{"formula": "hydroxylated (-111) face of monoclinic-phase HfO2 bearing 2.3 terminal and 2.3 bridging OH groups per square nanometer", "case": "C atom (in C3NiO3; bonded to O and Ni, and to Hf of the surface) of the adsorbed product of the step Ni(CO)4 → Ni(CO)3* + CO, θ = 0.76 nm⁻²", "xc": "r²SCAN on r²SCAN+rVV10 geometries", "remark": "the product may have lower forms", "Bader charge of C (ground state) [e]": 0.87}
{"formula": "bare Cu2O(111)", "case": "C atom (in C2F3O2; bonded to 3 F and C) of reacted CF3COOH (split into C2F3O2 (on Cu) and H (on O)), coverage 0.81 per nm²", "xc": "r²SCAN on r²SCAN+rVV10 geometries", "remark": "another termination may be more stable; the surface is metastable, as it has a lower form; includes a rearrangement of the slab; other products may be lower; less sure, as electrons probably drifted into a level that the hole pulls down", "Bader charge of C (with the core hole, counting its charge) [e]": 0.94, "adsorbate's gain of Bader electrons with the core hole (which overstates the charge transfer)": 0.20}
{"formula": "(010)-oriented β-Ga2O3 with a hydroxylated surface (terminal OH: 5.8 × 10¹⁴ cm⁻², bridging OH: 5.8 × 10¹⁴ cm⁻²)", "case": "C atom (in C11H25HfN3; bonded to 3 H and N; C-N 1.47 Å) of reacted HfCp(NMe2)3 (turned into C11H25HfN3 (with H2 from the slab, on O)), θ = 0.73 nm⁻²", "xc": "r²SCAN on r²SCAN+rVV10 geometries", "remark": "other products may be lower", "Bader charge of C (ground state) [e]": 0.35, "Bader charge of C (with the core hole, counting its charge) [e]": -0.79, "adsorbate's gain of Bader electrons with the core hole (which overstates the charge transfer)": 0.10}
{"formula": "hydroxylated anatase TiO2(001), with 4.7 terminal OH per nm²", "case": "C atom (bonded to 2 H and 2 C) of intact adsorbed Si(nPr)Cl3, coverage 0.78 per nm²", "xc": "r²SCAN on r²SCAN+rVV10 geometries", "remark": "the real surface's full reconstruction is left out", "Bader charge of C (ground state) [e]": 0.10, "Bader charge of C (with the core hole, counting its charge) [e]": -1.05, "adsorbate's gain of Bader electrons with the core hole (which overstates the charge transfer)": 0.11}
{"formula": "α-cristobalite SiO2 (101) with silanol number αOH = 4.9 nm⁻² (single silanols)", "case": "C atom (in C4H12NO3Si; bonded to 2 H, N and C) of the adsorbed product of the step O-SiH2(NEt2)* + O3 → O-SiH2(NEtCHMe-OOOH)* (earlier: SiH2(NEt2)2 binds at O-H and loses NEt2 as HNEt2), θ = 0.61 nm⁻²", "xc": "r²SCAN on r²SCAN+rVV10 geometries", "remark": "the product may have lower forms", "Bader charge of C (ground state) [e]": 0.35, "Bader charge of C (with the core hole, counting its charge) [e]": -0.74, "adsorbate's gain of Bader electrons with the core hole (which overstates the charge transfer)": 0.06}
{"formula": "bare Ir(111)", "case": "C atom (bonded to 3 H and Al; C-Al 1.98 Å) of intact adsorbed AlHMe2, coverage 0.98 per nm²", "xc": "r²SCAN on r²SCAN+rVV10 geometries", "remark": "at best metastable, as a reacted form is lower", "Bader charge of C (ground state) [e]": -0.76, "Bader charge of C (with the core hole, counting its charge) [e]": -1.48, "adsorbate's gain of Bader electrons with the core hole (which overstates the charge transfer)": 0.41}
{"formula": "W(110) (clean surface)", "case": "C atom (in C2H6N; bonded to 3 H and N; one of 2 alike) of the adsorbed product of the step Ta(NMe2)5 → Ta(NMe2)4* + NMe2*, θ = 0.88 nm⁻²", "xc": "r²SCAN on r²SCAN+rVV10 geometries", "remark": "the product may have lower forms", "Bader charge of C (ground state) [e]": 0.37, "Bader charge of C (with the core hole, counting its charge) [e]": -0.76, "adsorbate's gain of Bader electrons with the core hole (which overstates the charge transfer)": 0.61, "range of the initial-state C 1s shifts over the like atoms (highest less lowest) [eV]": 0.33}
{"formula": "bare In0.5Ga0.5As(110) surface", "case": "C atom (bonded to 3 H and C; one of 2 alike) of intact adsorbed iPrOH, θ = 0.69 nm⁻²", "xc": "r²SCAN on r²SCAN+rVV10 geometries", "remark": "the alloy is an ordered stand-in", "Bader charge of C (ground state) [e]": 0.05, "Bader charge of C (with the core hole, counting its charge) [e]": -1.12, "adsorbate's gain of Bader electrons with the core hole (which overstates the charge transfer)": 0.12, "range of the initial-state C 1s shifts over the like atoms (highest less lowest) [eV]": 0.11}
{"formula": "4H-SiC", "sg": "P63mc, No. 186", "case": "Ir interstitial defect (Ir_i), 4H polytype, charge state -1", "xc": "r2SCAN", "Bader charge of C (one atom 2.0 Å from the defect's centre) [e]": -2.37, "Bader charge of C (one atom 2.1 Å from the defect's centre) [e]": -2.35, "Bader charge of Si (one atom 2.2 Å from the defect's centre) [e]": 2.53, "Bader charge of C (mean over 2 atoms 2.2 Å from the defect's centre) [e]": -2.54, "Bader charge of Si (mean over 2 atoms 2.3 Å from the defect's centre) [e]": 2.63, "Bader charge of Si (mean over 2 atoms 2.4 Å from the defect's centre) [e]": 2.72}
{"formula": "Mo(110), with half a layer of O in threefold hollows (2×1)", "case": "C atom (in C13H17HfO; bonded to H, 2 C and Hf; one of 8 alike) of reacted Hf(MeCp)2Me(OMe) (split into C13H17HfO (on Mo and O) and CH3 (on Mo)), coverage 0.55 per nm²", "xc": "r²SCAN on r²SCAN+rVV10 geometries", "remark": "other products may be lower", "Bader charge of C (ground state) [e]": -0.24, "Bader charge of C (with the core hole, counting its charge) [e]": -1.29, "adsorbate's gain of Bader electrons with the core hole (which overstates the charge transfer)": 0.51, "range of the initial-state C 1s shifts over the like atoms (highest less lowest) [eV]": 0.34}
{"formula": "silicon (100) surface in the 2×1 reconstruction with one bromine atom bonded to each dimer atom", "case": "C atom (in CH3; bonded to 3 H, and to Si of the surface) of reacted InMe3 (split into C2H6BrIn (with Br from the slab, with no bond to the surface) and CH3 (on Si)), θ = 0.85 nm⁻²", "xc": "r²SCAN on r²SCAN+rVV10 geometries", "remark": "other products may be lower", "Bader charge of C (ground state) [e]": -0.73, "Bader charge of C (with the core hole, counting its charge) [e]": -1.46, "adsorbate's gain of Bader electrons with the core hole (which overstates the charge transfer)": 0.31}
{"formula": "bare AlN(10-10) surface", "case": "C atom (bonded to 3 H and N; one of 6 alike) of adsorbed HfCp(NMe2)3 (with a ligand detached from its metal), θ = 0.59 nm⁻²", "xc": "r²SCAN on r²SCAN+rVV10 geometries", "remark": "partly dissociated, with a bond stretched by over 18%; at best metastable, as a reacted form is lower", "Bader charge of C (ground state) [e]": 0.37, "Bader charge of C (with the core hole, counting its charge) [e]": -0.73, "adsorbate's gain of Bader electrons with the core hole (which overstates the charge transfer)": 0.21, "range of the initial-state C 1s shifts over the like atoms (highest less lowest) [eV]": 0.85}
{"formula": "amorphous Al2O3 surface with OH at an areal density of 7.2 nm⁻²", "case": "C atom (in C2H6In; bonded to 3 H and In; C-In 2.14 Å) of the adsorbed product of the step O-H* + InMe3 → O-InMe2* + CH4, θ = 0.90 nm⁻²", "xc": "r²SCAN on r²SCAN+rVV10 geometries", "remark": "one small patch, and a learned potential made the glass; the surface is metastable, as it has a lower form; the product may have lower forms", "Bader charge of C (ground state) [e]": -0.41, "Bader charge of C (with the core hole, counting its charge) [e]": -1.24, "adsorbate's gain of Bader electrons with the core hole (which overstates the charge transfer)": 0.15}
{"formula": "β-Si3N4(10-10) with 4.5 NH2 and 4.5 NH per nm²", "case": "C atom (bonded to 3 H and Ga; C-Ga 1.99 Å) of intact adsorbed GaMe3, coverage 0.76 per nm²", "xc": "r²SCAN on r²SCAN+rVV10 geometries", "Bader charge of C (ground state) [e]": -0.40, "Bader charge of C (with the core hole, counting its charge) [e]": -1.22, "adsorbate's gain of Bader electrons with the core hole (which overstates the charge transfer)": 0.09}
{"formula": "Ru(0001) (clean surface)", "case": "C atom (bonded to 3 H and C; C-C 1.51 Å) of intact adsorbed (3-aminopropyl)triethoxysilane, θ = 0.63 nm⁻²", "xc": "r²SCAN on r²SCAN+rVV10 geometries", "remark": "a charge-transfer final state, so the main line may lie higher", "Bader charge of C (with the core hole, counting its charge) [e]": -1.18, "adsorbate's gain of Bader electrons with the core hole (which overstates the charge transfer)": 0.72}
{"formula": "pristine (010) facet of Pnma NiSi (smallest lattice constant b)", "case": "C atom (bonded to 2 H, N and C; C-N 1.47 Å, C-C 1.52 Å; one of 2 alike) of intact adsorbed SiH2(NEt2)2, θ = 0.44 nm⁻²", "xc": "r²SCAN on r²SCAN+rVV10 geometries", "remark": "the thin slab distorts; the surface is metastable, as it has a lower form; a charge-transfer final state, so the main line may lie higher", "Bader charge of C (with the core hole, counting its charge) [e]": -0.72, "adsorbate's gain of Bader electrons with the core hole (which overstates the charge transfer)": 0.43}
{"formula": "amorphous InGaZnO4 surface with OH at an areal density of 6.9 nm⁻²", "case": "C atom (in C6H17HfN2O; bonded to 3 H and C; one of 2 alike) of the adsorbed product of the step O-Hf(NEtMe)3* + H2O → O-Hf(NEtMe)2(OH)* + HNEtMe (earlier: Hf(NEtMe)4 binds at O-H and loses NEtMe as HNEtMe), θ = 0.86 nm⁻²", "xc": "r²SCAN on r²SCAN+rVV10 geometries", "remark": "one small patch, and a learned potential made the glass; the surface is metastable, as it has a lower form; the product may have lower forms", "Bader charge of C (ground state) [e]": 0.01, "Bader charge of C (with the core hole, counting its charge) [e]": -1.07, "adsorbate's gain of Bader electrons with the core hole (which overstates the charge transfer)": 0.10, "range of the initial-state C 1s shifts over the like atoms (highest less lowest) [eV]": 0.20}
{"formula": "pristine p(2×2)-reconstructed Ge(100) with buckled dimers", "case": "C atom (bonded to 3 C) of intact adsorbed Ru(EtCp)2, θ = 0.78 nm⁻²", "xc": "r²SCAN on r²SCAN+rVV10 geometries", "remark": "partly dissociated, with a bond stretched by over 18%", "Bader charge of C (ground state) [e]": -0.03}
{"formula": "bare C54-TiSi2(001)", "case": "C atom (in C3H8N; bonded to 2 H, N and C) of reacted Ti(NEtMe)4 (split into C9H24N3Ti (on Si and Ti) and C3H8N (on Ti)), coverage 0.64 per nm²", "xc": "r²SCAN on r²SCAN+rVV10 geometries", "remark": "the thin slab distorts; the surface is metastable, as it has a lower form; other products may be lower", "Bader charge of C (ground state) [e]": 0.37, "Bader charge of C (with the core hole, counting its charge) [e]": -0.74, "adsorbate's gain of Bader electrons with the core hole (which overstates the charge transfer)": 0.55}
{"formula": "bare InP(110) surface", "case": "C atom (in C2H5; bonded to 3 H and C) of the adsorbed product of the step ZnEt2 → ZnEt* + Et*, θ = 0.68 nm⁻²", "xc": "r²SCAN on r²SCAN+rVV10 geometries", "remark": "the product may have lower forms", "Bader charge of C (ground state) [e]": 0.01, "Bader charge of C (with the core hole, counting its charge) [e]": -1.09, "adsorbate's gain of Bader electrons with the core hole (which overstates the charge transfer)": 0.24}
{"formula": "Co(0001) (clean surface)", "case": "C atom (bonded to 3 H and N; one of 3 alike) of intact adsorbed NMe3, θ = 1.19 nm⁻²", "xc": "r²SCAN on r²SCAN+rVV10 geometries", "Bader charge of C (ground state) [e]": 0.28, "Bader charge of C (with the core hole, counting its charge) [e]": -0.81, "adsorbate's gain of Bader electrons with the core hole (which overstates the charge transfer)": 0.36}